Computed values

Q: What does OFR2 give for L12 Ni3Al?
A: The magnetic moment per atom is 0.2 Bohr magnetons per atom.
Experiment gives it a saturation moment per atom of 0.0563 μB (magnetization measurement).

Q: What does HSE06 give for Ba3IrO6 (C2/m) (under biaxial strain of +2.4% in the (010) plane) (remark: doubtful: two programs disagree under PBEsol)?
A: The magnetic moment per atom is 0.3 Bohr magnetons per atom.

Q: What does PBEsol give for CoZrF6 (I4/m)?
A: The magnetic moment per atom is 0.4 Bohr magnetons per atom.

Q: What does HSEsol give for Rb2RuF6 (P-3m1) (in the Cs2RuF6 lattice)?
A: The magnetic moment per atom is 0.2 Bohr magnetons per atom.

Q: What does r2SCAN give for V2IrNi2Si4 (P3m1) (-2% uniaxial strain parallel to [0001])?
A: The magnetic moment per atom is 0.2 Bohr magnetons per atom.

Q: What does WC give for MnSnNi6 (P4/mmm)?
A: The magnetic moment per atom is 0.6 Bohr magnetons per atom.

Task: estimate the rev-vdW-DF2+SOC result for CrAs2Se6 (R3).
Answer: magnetic moment per atom 0.2 Bohr magnetons per atom

Task: estimate the DSH result for BeMnS2 (I-42d).
Answer: magnetic moment per atom 0.0 Bohr magnetons per atom

Task: estimate the PBEsol result for BaFeTeO6 (P312).
Answer: magnetic moment per atom 0.2 Bohr magnetons per atom

Q: What does LDA give for Ni7Zn3 (C2/m) (ferromagnetic configuration)?
A: The magnetic moment per atom is 0.1 Bohr magnetons per atom.

Task: estimate the PBEsol result for ZrFeCo4 (F-43m).
Answer: magnetic moment per atom 1.2 Bohr magnetons per atom

Q: What does PBEsol give for Fe7Cr6 (R-3m) (remark: doubtful)?
A: The magnetic moment per atom is 0.2 Bohr magnetons per atom.

Q: What does WC give for TiFe2Al (P4/mmm)?
A: The magnetic moment per atom is 0.1 Bohr magnetons per atom.
Experiment gives TiFe2Al (phase not stated) a saturation moment per atom of 0.0275 μB (4.2 K).

Task: estimate the HSE06 result for BaMoAsO6 (P-31m).
Answer: magnetic moment per atom 0.1 Bohr magnetons per atom

Q: What does PBEsol give for Y2Ir2Co (Immm) (P = 15 GPa)?
A: The magnetic moment per atom is 0.2 Bohr magnetons per atom.

Task: estimate the r2SCAN result for HfTaCr2C4 (R-3m).
Answer: magnetic moment per atom 0.6 Bohr magnetons per atom

Task: estimate the r2SCAN+SOC result for Fe4Pt3Mn (Pmmm).
Answer: magnetic moment per atom 2.2 Bohr magnetons per atom

Task: estimate the r2SCAN result for Ba2NiO2F2 (I4/mmm).
Answer: magnetic moment per atom 0.2 Bohr magnetons per atom

Q: What does r2SCAN give for BiVH6 (R-3)?
A: The magnetic moment per atom is 0.3 Bohr magnetons per atom.

Task: estimate the PBEsol result for FeB-type MnB (+1.5% uniaxial deformation along [010], cell otherwise fixed).
Answer: magnetic moment per atom 0.9 Bohr magnetons per atom
Measurements on unstrained MnB (Pnma) find a saturation moment per atom of 0.96 μB.

Task: estimate the r2SCAN result for FeCoPd4Ni10 (C2/m) (-0.5% uniaxial strain parallel to [010]).
Answer: magnetic moment per atom 0.8 Bohr magnetons per atom

Task: estimate the vdW-DF result for CrAu2 (Pnma) (remark: not the ground state).
Answer: magnetic moment per atom 1.3 Bohr magnetons per atom

Q: What does r2SCAN+D3(BJ) give for Hf2VSe4Te2 (P3m1)?
A: The magnetic moment per atom is 0.1 Bohr magnetons per atom.

Task: estimate the BEEF-vdW result for Mn4CuC2As (P-6m2).
Answer: magnetic moment per atom 1.1 Bohr magnetons per atom

Task: estimate the r2SCAN+rVV10 result for Ca2MnI6 (P-31m).
Answer: magnetic moment per atom 0.6 Bohr magnetons per atom

Q: What does PBEsol give for AgFeClBr3 (P1)?
A: The magnetic moment per atom is 0.0 Bohr magnetons per atom.

Task: estimate the PBEsol result for ScMnNS (P4/mmm).
Answer: magnetic moment per atom 0.9 Bohr magnetons per atom

Task: estimate the PBEsol result for Fe2CoMn3 (P2/m) (-0.5% biaxial strain in the (010) plane).
Answer: magnetic moment per atom 0.0 Bohr magnetons per atom

Task: estimate the PBEsol+SOC result for Co6BGe2 (P-62m).
Answer: magnetic moment per atom 0.6 Bohr magnetons per atom

Task: estimate the PBEsol result for CsCl-type CoSi (Pm-3m) (-4.5% biaxial strain in the (001) plane).
Answer: magnetic moment per atom 0.2 Bohr magnetons per atom

Q: What does LDA (VWN) give for Rh4Co5Ni (P-6m2)?
A: The magnetic moment per atom is 1.0 Bohr magnetons per atom.

Task: estimate the HSE06 result for Mn6S4SeTe (Cm) (in the Cd6S4SeTe lattice).
Answer: magnetic moment per atom 2.5 Bohr magnetons per atom